Calculated properties

ZrVSb [#139] | PET-OMAD-S (machine-learned potential) | elastic constant C44: 43.34 GPa | Poisson's ratio (Hill average): 0.356 | longitudinal speed of sound in a polycrystal: 4.917 km/s | transverse speed of sound in a polycrystal: 2.326 km/s | elastic Debye temperature: 293.3 K
Y₃Sb₂Se [#164], S_Se defect, sublattice concentration 1/4 | r2SCAN+SOC (remark: doubtful: it includes the strain energy of another functional's geometry) | substitution energy: -0.23 eV
Nb₄NiInC₂ [#187], Co_Ni defect, sublattice concentration 1/4 | r²SCAN | lattice constant a: 3.139 Å | lattice constant c: 13.61 Å | mean distance from the doped site to its 6 nearest neighbours: 2.603 Å | change in volume per atom: -0.278 %
half-Heusler VRuSb | MACE-MPA-0+D3(BJ) (machine-learned potential) | volume: 17.8 Å³/atom
FeCo₄ [#187] | GGA-PBEsol | density of states within about 0.4 eV of the Fermi level: 1.332 states/eV per atom | spin polarisation near the Fermi level: -8.75 % | largest spin moment on one atom: 1.617 μB
Mn2IrRhCo2Al2 [P-4m2], neutral Co-on-Al antisite, 32-atom cell, from the pure elements | r²SCAN | defect formation energy: 1.70 eV
Sc₃Zr [#12] | GGA-PBEsol | density of states within about 0.4 eV of the Fermi level: 1.478 states/eV per atom
Cd₃SSe₂ [#156], V_Cd⁰ defect (site 6 of 6), cell size N_atoms = 36 | r²SCAN | mean outward shift of the defect site's first shell of neighbours: -0.211 Å | largest shift of a host atom: 0.242 Å
ytterbium nickel borocarbide [#139], (100) face, 5.2 Å thick film | r²SCAN | surface energy: 2.29 J/m2
RbScGeBr₆ [#149], (11-20) face, 10.5 Å thick film | PET-MAD-S 1.6+D3(BJ) (machine-learned potential) | surface energy: 0.24 J/m2
BaLaNO [#29], Nᵢ⁰ defect, cell size N_atoms = 32 | PBEsol+D3(BJ) | calculated gap between filled and empty levels: 0.164 eV
PdPb₂ [#140], (100) face, 17.2 Å thick film | r²SCAN | work function: 3.90 eV
Zn₅SSe₃Te [#160], (11-20) face, 8.0 Å thick film | WC | calculated smallest direct gap: 1.748 eV
Hf₂CN₄ [#164], (10-11) face, 14.2 Å thick film | HISS+SOC (remark: doubtful: it includes the strain energy of another functional's geometry) | surface energy: 1.06 J/m2
Zr4GeSi [P4/mcc] | r²SCAN | density of states within about 0.4 eV of the Fermi level: 0.498 states/eV per atom
Nb₁₂Pd₃In [#47], V_Pd⁰ defect (site 1 of 2), cell size N_atoms = 32 | r2SCAN-L | density of states within about 0.4 eV of the Fermi level: 1.106 states/eV per atom
Nb4CrN5 [I4/m] | GGA-PBEsol | transverse speed of sound in a polycrystal: 3.817 km/s | elastic Debye temperature: 588.7 K
AgRh₃Ni₅ [#42] | DFT-LDA | net moment: 0.56 μB/atom
Sc₂HfGa [#123], (110) face, 4.5 Å thick film | WC | calculated band gap: 0.00 eV
CoAgCu [#12], (110) face, 10.1 Å thick film | vdW-DF2 | density of states within about 0.2 eV of the Fermi level: 0.831 states/eV per atom | spin polarisation near the Fermi level: -61.02 % | largest spin moment on one atom: 1.788 μB
B2 PdAl [Pm-3m], Sn substituting for Pd, 1 in 16 | AM05 | density of states within about 0.4 eV of the Fermi level: 0.292 states/eV per atom
MgCu2SnTe4 [I-42m], Nb substituting for Sn, 1 in 4 | r2SCAN+rVV10 | net spin moment of the cell: 1 μB | largest spin moment on one atom: 0.874 μB
Pt7Ag5 [P2/m], (100) surface, 5.9 Å film | BLYP | density of states within about 0.2 eV of the Fermi level: 1.101 states/eV per atom
InGa₂Al₃Sb₂P₄ [#1] | vdW-DF2 (remark: doubtful: it includes the strain energy of another functional's geometry) | energy of mixing from InGa2Al3Sb6 and InGa2Al3P6 in the R3 structure: 48.34 meV/atom
Ti₄Ru₃Cu [#69] | GGA-PBEsol | calculated band gap: 0.00 eV
CaCu₂O₃ [#59] | rMS-RPBEl | density of states within about 0.4 eV of the Fermi level: 0.275 states/eV per atom
GdBiO₄ [#15] | TASK | largest spin moment on one atom: 6.746 μB
AgZn₂AlSe₄ [#121] | GGA-PBEsol | energy of formation: -0.61 eV/atom
Au₂Cu₃InSn₆ [#8], V_Sn⁰ defect (next to 4 Au and 2 Cu), cell size N_atoms = 36 | HSEsol | density of states within about 0.4 eV of the Fermi level: 0.304 states/eV per atom
Mg8SiGe3 [Pm-3m], neutral Mg vacancy, 24-atom cell, from the pure elements | vdW-DF3-opt2 (remark: doubtful) | defect formation energy: 1.61 eV
MgCoAs [Pnma], (110) surface, 5.0 Å film | r²SCAN | surface energy: 1.15 J/m2
ZrCoNiZn [F-43m] | r2SCAN+rVV10 | volume: 13.5 Å³/atom